At the harmonic transition-state theory on RPBE//rev-vdW-DF2 level, IrCl3* → IrCl2* + Cl* on Ir(111) precovered with 15.5 Zn/nm² (slab area 1.03 × 10⁻¹⁴ cm² per cell) (remark: it may split as it lands; may be too fast, as any rise to the separated fragments isn't counted) shows a log10 of the rate constant of the forward reaction in s⁻¹ at 200 °C of 9.2, a log10 of the rate constant of the forward reaction in s⁻¹ at 300 °C of 9.8 and a log10 of the rate constant of the forward reaction in s⁻¹ at 400 °C of 10.2.

At the r2SCAN + harmonic transition-state theory level, a Ge dangling bond (backed by three O) near the interface of GeO2 on Ge(110) (2.0 Å into the amorphous GeO2 from interface 2, total charge 0, reaction: Ge• + H2 → Ge-H + H) (remark: one path at one site in one model; an end point may not be fully relaxed; only H's modes are counted; no tunnelling; not checked against measurements) shows a forward kinetic isotope effect, k<sub>H</sub>/k<sub>D</sub>, at 125 °C of 3.7 and a forward kinetic isotope effect, k<sub>H</sub>/k<sub>D</sub>, at 400 °C of 2.5.

At the r2SCAN on HSE06 geometries level, a Ca<sub>Y</sub>-Ge<sub>Y</sub> pair in cubic Y<sub>2</sub>O<sub>3</sub> [Ia-3] (charge +2, spin 1, on the Y site with 6 O at a mean 2.28 Å and the Y site with 6 O at a mean 2.28 Å, about C1 symmetry, nucleus: Y with 6 O at 2.20 to 2.46 Å, 4.7 Å from the atom with the most spin) shows an integrated spin magnetization in the atom's Voronoi volume of -0.013 electrons.

According to rev-vdW-DF2, the reaction SiCl3OH* → SiCl2OH* + Cl* on Mo/Si-terminated tetragonal MoSi2(110) (remark: this method missed its lab check) has an E<sub>a</sub> from the adsorbed reactant of 0.03 eV and a transition-state level on the energy profile, with the gas-phase reactant as zero of -1.71 eV.

At the r2SCAN level, a Be<sub>Al</sub>-H<sub>i</sub> pair in AlN (aluminum nitride) (charge 0, C3v symmetry, local vibrational mode: the only one, mainly a stretch of N-H) shows a harmonic frequency ω of 3536 cm-1, a wavenumber ν̃ in the harmonic approximation for ²H on the defect's H site of 2572 cm-1 and a harmonic LVM frequency for ¹⁵N instead of ¹⁴N at one nitrogen located 1.01 Å from the defect hydrogen of 3529 cm-1.

According to r2SCAN, the point defect In<sub>Mo</sub> in MoN (molybdenum nitride) [Pnma] has a partial charge on indium from Bader analysis of 1.61 e, a magnetic moment on the In atom of 0 μ_B, a relaxation volume of 5.0 Å³, a d<sub>min</sub>(In-N) of 2.21 Å and a d<sub>min</sub>(In-Mo) of 2.82 Å.

At the r2SCAN+rVV10 level, Ga/P co-doped tetragonal Hf<sub>0.5</sub>Zr<sub>0.5</sub>O<sub>2</sub> (P42/nmc) with 9.38% Ga and 9.38% P on the cation sites (relaxed lattice parameters and positions (zero stress), one Hf<sub>13</sub>Zr<sub>13</sub>Ga<sub>3</sub>P<sub>3</sub>O<sub>64</sub> SQS, no configurational averaging) (remark: this method missed its lab check; the tetragonal cell is distorted, and is tetragonal only on average) shows a mean static relative permittivity at constant strain of 25.1, a smallest principal value of ε<sub>r</sub>^S (static) of 22.1, an intermediate principal value of the clamped static dielectric tensor of 24.6 and a largest principal low-frequency dielectric constant, clamped (fixed strain) of 28.7.

According to HSE06 on r2SCAN+rVV10 geometries, HfO<sub>2</sub> (Pbcn, SG 60) with gadolinium at 6.25% of cation sites, charge neutrality being kept by oxygen vacancies at 1.56% of oxygen sites (epitaxially strained to the (111) plane of the polar phase at +2% biaxial strain, in its own lowest-energy orientation, single Hf<sub>30</sub>Gd<sub>2</sub>O<sub>63</sub> SQS) (remark: not checked against measurements; 4f levels left out) has an offset of the highest occupied level from that of the polar Pca2_1 film, aligned at the anions of -0.20 eV and a ΔE<sub>C</sub> relative to the polar Pca21 film (aligned at the anions) of -0.09 eV.

According to r2SCAN+rVV10, t-phase ZrO<sub>2</sub> (P42/nmc) with 6.25% Lu (cation-site basis) and 1.56% compensating O vacancies (O-site basis) (epitaxially strained to the (111) plane of the polar phase at -2% biaxial strain, in its own lowest-energy orientation, single Zr<sub>30</sub>Lu<sub>2</sub>O<sub>63</sub> SQS) (remark: this method missed its lab check) has a relative energy with respect to the ferroelectric Pca2_1 film of -14.1 meV per formula unit.

According to PBEsol ΔSCF on r2SCAN+rVV10 geometries, an F atom (bonded to S; F-S 1.66 Å) of intact adsorbed SF4 on a-HfO<sub>2</sub> (6.7 OH/nm²) (at a coverage of 0.84/nm²) (remark: not checked against measurements; one small patch, and a learned potential made the glass) has a ΔBE(F 1s) vs. F bonded to S at 1.66 Å in SF<sub>4</sub>(g) of -1.39 eV.

According to transition-state theory on rev-vdW-DF2//r2SCAN+rVV10, the reaction O-SiH2(SiH3)* + H2O → O-SiH2(OH)* + SiH4 (co-reactant's ligand exchange; following O-H* + Si3H8 → O-SiH2(SiH3)* + SiH4; the grafted Si is bonded to one O of the surface) on α-cristobalite SiO<sub>2</sub>(101) surface with 4.9 single silanol groups/nm² (cell area 1.63 nm²) (remark: r2SCAN+rVV10 missed its lab check on barriers) has a log10 of the gas-surface reaction rate per available site (s⁻¹) at a reactant partial pressure of 1 Torr and 100 °C of -10.1, a log10 of the gas-surface reaction rate per available site (s⁻¹) at a reactant partial pressure of 1 Torr and 200 °C of -7.8, a log10 of the gas-surface reaction rate per available site (s⁻¹) at a reactant partial pressure of 1 Torr and 300 °C of -6.3, a log10 of the gas-surface reaction rate per available site (s⁻¹) at a reactant partial pressure of 1 Torr and 400 °C of -5.2, a log10 of the rate constant (s⁻¹) for reaction from the adsorbed state at 100 °C of -7.6 and a log10 of the rate constant (s⁻¹) for reaction from the adsorbed state at 200 °C of -3.6.

At the HSE06 level, a Pt<sub>Si</sub>-S<sub>Si</sub> pair in Si (spin state with total moment 1 μB for defect charge +1 and 2 μB for defect charge 0) (remark: the spin is unsure; the carrier changes its orbital on the way; from an extrapolated curve; such barriers missed their lab check, and real ones can be far lower) shows a height of the crossing point above the initial-state minimum in the configuration coordinate diagram, hole capture at q = 0 of 0.65 eV.